Within rev-vdW-DF2, HiPr-amd adsorbed on Al/Co-terminated CoAl(110) (HiPr-amd: N,N'-diisopropylacetamidine) (remark: this method missed its lab check; the program warned about an electronic state) is found to have an adsorption energy E_ads (negative = bound) of -1.67 eV and a ΔE_f (vs. CH4(g), NH3(g), H2(g)) of 5.02 eV.
Within r2SCAN+rVV10, PH3 adsorbed on Si0.5Ge0.5(100)-(2×1), with one H on each dimer atom (coverage 0.82 per nm², intact) (remark: not checked against measurements; one random arrangement of the alloy) is found to have an adsorption energy (negative if bound) of -0.23 eV.
Within rev-vdW-DF2//r2SCAN+rVV10, SiMe3(NEt2) adsorbed on hydroxylated α-Al2O3(0001), with 15.3 bridging OH per nm² (coverage 0.73 per nm², intact) (remark: not checked against measurements) is found to have an adsorption energy (negative if bound) of -0.71 eV.
Within rev-vdW-DF2//r2SCAN+rVV10, ClF3 adsorbed on monolayer MoS2 (freestanding) (coverage 0.72 per nm², intact) (remark: not checked against measurements) is found to have an adsorption energy (negative if bound) of -0.39 eV.
C2H4* on Co(0001) was studied in optB88-vdW//rev-vdW-DF2 (remark: the same calculation in rev-vdW-DF2 missed its lab check), where its adsorption energy E_ads (negative = bound) equals -1.04 eV and its formation energy with CH4(g) and H2(g) as reference states equals 1.27 eV.
MeCHO adsorbed on bare Cu(111) (coverage 1.14 per nm², intact) was studied in vdW-DF2 (remark: the same calculation in r2SCAN+rVV10 missed its lab check), where its adsorption energy (negative if bound) equals -0.29 eV.
HCOOH adsorbed on bare Cu2O(111) (coverage 0.81 per nm², intact) was studied in ωB97M-V//r2SCAN+rVV10 (remark: partly dissociated, with a bond stretched by over 18%), where its adsorption energy (negative if bound) equals -1.68 eV.
Within RPBE//rev-vdW-DF2, CH3CH2CHCH2* on Mo(110) (remark: the same calculation in rev-vdW-DF2 missed its lab check) is found to have an adsorption energy E_ads (negative = bound) of -0.64 eV and a formation energy with CH4(g) and H2(g) as reference states of 3.18 eV.
Within rev-vdW-DF2//r2SCAN+rVV10, MeCHO adsorbed on dried amorphous SiO2, with strained, exposed Si and 1.4 free OH per nm² (coverage 0.69 per nm², intact) (remark: the same calculation in r2SCAN+rVV10 missed its lab check; one small patch, and a learned potential made the glass; the surface is metastable, as it has a lower form; at best metastable, as a reacted form is lower in r2SCAN+rVV10) is found to have an adsorption energy (negative if bound) of -1.12 eV.
Hf(NEt2)4 adsorbed on hydroxylated monoclinic HfO2(-111), with 2.3 terminal OH and 2.3 bridging OH per nm² (coverage 0.57 per nm², intact) was studied in r2SCAN+rVV10 (remark: not checked against measurements; at best metastable, as a reacted form is lower in r2SCAN+rVV10), where its adsorption energy (negative if bound) equals -1.74 eV.
Within RPBE-D3//r2SCAN+rVV10, acetylacetone (enol) adsorbed on bare Si(100), with buckled dimers (p(2×2)) (coverage 0.85 per nm², intact) (remark: the same calculation in r2SCAN+rVV10 missed its lab check; at best metastable, as a reacted form is lower in r2SCAN+rVV10) is found to have an adsorption energy (negative if bound) of -1.89 eV.
Within r2SCAN+rVV10, WF6 on a β-Si3N4(0001) substrate with NH2 and NH areal densities of 6.0 and 6.0 nm⁻², respectively (coverage 0.67 per nm², intact) (remark: not checked against measurements) is found to have an adsorption energy (negative if bound) of -1.04 eV.
AlMe2(OiPr) adsorbed on bare Ge(100), with buckled dimers (p(2×2)) (coverage 0.78 per nm², intact) was studied in RPBE-D3//r2SCAN+rVV10 (remark: the same calculation in r2SCAN+rVV10 missed its lab check; counts from the monomer, though the vapour can be largely dimers), where its adsorption energy (negative if bound) equals -1.51 eV.
Within optB88-vdW//rev-vdW-DF2, SiCl3F adsorbate on Si-terminated RhSi(011) with the MnP structure (lattice axes b < a < c) (remark: the same calculation in rev-vdW-DF2 missed its lab check) is found to have an adsorption energy E_ads (negative = bound) of -0.54 eV and a formation energy referenced to gas-phase HF, SiH4, HCl and H2 of -4.30 eV.
TaCl5 on OH-terminated hexagonal La2O3(0001) with 10.0 OH per square nanometre (coverage 0.83 per nm², intact) was studied in rev-vdW-DF2//r2SCAN+rVV10 (remark: not checked against measurements; one of several forms of this termination; the surface is metastable, as it has a lower form; a bond of the surface opens), where its adsorption energy (negative if bound) equals -3.66 eV.
SiCl3OC(CH3)(CHC(CH3)(O)) surface species on Co/Si-terminated CoSi2(110) was studied in optB88-vdW//rev-vdW-DF2 (remark: the same calculation in rev-vdW-DF2 missed its lab check; a lower, chelated state may have been missed), where its adsorption energy E_ads (negative = bound) equals -1.92 eV and its formation energy w.r.t. CH4(g), H2O(g), SiH4(g), HCl(g) and H2(g) equals 0.36 eV.
TiCl4 on fluorinated β-Ga2O3(010) (2.9 terminal F and 8.7 bridging F per nm²) (coverage 0.73 per nm², intact) was studied in rev-vdW-DF2//r2SCAN+rVV10 (remark: not checked against measurements; the surface is metastable, as it has a lower form), where its adsorption energy (negative if bound) equals -1.15 eV.
Within rev-vdW-DF2, SiClF3 on Si-terminated TaSi2(10-12) (remark: this method missed its lab check) is found to have an adsorption energy E_ads (negative = bound) of -0.28 eV and a formation energy referenced to gas-phase HF, SiH4, HCl and H2 of -4.92 eV.
HCl on C(111):H (diamond, one H per topmost C) (coverage 1.14 per nm², intact) was studied in RPBE-D3//r2SCAN+rVV10 (remark: not checked against measurements), where its adsorption energy (negative if bound) equals -0.15 eV.
CH4 adsorbed on the Al/Ni-terminated NiAl(110) surface was studied in r2SCAN+rVV10//rev-vdW-DF2 (remark: the same calculation in rev-vdW-DF2 missed its lab check), where its adsorption energy E_ads (negative = bound) equals -0.12 eV.
SiH2I2 on Ir(111) precovered with 0.25 ML O in fcc sites, (2×2) cell (coverage 0.98 per nm², intact) was studied in rev-vdW-DF2 (remark: not checked against measurements; at best metastable, as a reacted form is lower in r2SCAN+rVV10), where its adsorption energy (negative if bound) equals -1.21 eV.
1,2,4-triazole adsorbed on Ru(0001), with a quarter layer of O in hcp hollows (2×2) (coverage 0.99 per nm², intact) was studied in r2SCAN+rVV10 (remark: not checked against measurements), where its adsorption energy (negative if bound) equals -1.80 eV.
Within optB88-vdW//rev-vdW-DF2, CH4 on the CH3-modified RuAl(100) slab (aluminum termination, initial CH3 surface density 7.4 per nm²) (1.07 nm² cell) (remark: the same calculation in rev-vdW-DF2 missed its lab check on clean surfaces) is found to have an adsorption energy E_ads (negative = bound) of -0.16 eV and a coverage-induced change in adsorption energy from the clean surface (positive if weaker) of -0.02 eV.
Within rev-vdW-DF2, 3-hexyne adsorbed on TiN(111), with a full layer of O in the places of the next N (coverage 0.68 per nm², intact) (remark: not checked against measurements; an idealized termination; a bond of the surface opens) is found to have an adsorption energy (negative if bound) of -0.65 eV.
Within rev-vdW-DF2, MoO2Br2 adsorbed on Si-terminated tetragonal MoSi2(112) (remark: this method missed its lab check; some starts fell apart, so it may be short-lived) is found to have an adsorption energy E_ads (negative = bound) of -3.04 eV and a ΔE_form (ref. Mo(s), HBr(g), H2O(g), H2(g)) of -3.67 eV.
AlN(0001) with NH2 on three of every four top Al atoms and NH3 on the fourth, with adsorbed MoF6 (coverage 1.00 per nm², intact) was studied in rev-vdW-DF2//r2SCAN+rVV10 (remark: not checked against measurements; the gap nearly closes, so it's sensitive to the cell and method; the slab has an unscreened polarization field), where its adsorption energy (negative if bound) equals -0.48 eV.
Mo(NtBu)2(NMe2)2 adsorbed on 4H-SiC(0001), with one OH on each top Si atom (coverage 0.56 per nm², intact) was studied in HSE06-D3//r2SCAN+rVV10 (remark: not checked against measurements; an idealized termination), where its adsorption energy (negative if bound) equals -0.86 eV.
Within rev-vdW-DF2, MoF6/W(110), clean surface (coverage 0.88 per nm², intact) (remark: the same calculation in r2SCAN+rVV10 missed its lab check; partly dissociated, with a bond stretched by over 18%; at best metastable, as a reacted form is lower in r2SCAN+rVV10) is found to have an adsorption energy (negative if bound) of -2.65 eV.
Within rev-vdW-DF2, adsorbed cyclo[CH2CH2CH2CH2CHCH] on the Si-terminated Mo5Si3(110) surface (remark: this method missed its lab check) is found to have an adsorption energy E_ads (negative = bound) of -1.44 eV and a formation energy with CH4(g) and H2(g) as reference states of 3.79 eV.
Within rev-vdW-DF2, PH3* on Rh(111) (remark: this method missed its lab check) is found to have an adsorption energy E_ads (negative = bound) of -1.72 eV.
Within RPBE//rev-vdW-DF2, SiCl2I2 adsorbed on Si-terminated ZrSi2(021) (axes c < a < b) (remark: the same calculation in rev-vdW-DF2 missed its lab check) is found to have an adsorption energy E_ads (negative = bound) of 0.49 eV and a formation energy referenced to gas-phase HCl, SiH4, HI and H2 of -2.01 eV.
Within vdW-DF2, CH4/Ta(110), clean surface (coverage 0.81 per nm², intact) (remark: the same calculation in r2SCAN+rVV10 missed its lab check) is found to have an adsorption energy (negative if bound) of -0.11 eV.